Simulation summary

Mo0.25W0.75S2 on WSTe by r²SCAN+rVV10 with HSE06 band edges (remark: this method failed a lab check: barrier for holes) -> VBM of the bottom layer relative to the top layer 1.29 eV
vertical SnO/antimonene heterostructure of monolayers by r²SCAN+rVV10 with HSE06 band edges (remark: this method failed a lab check: barrier for holes) -> VBM of the bottom layer relative to the top layer 1.29 eV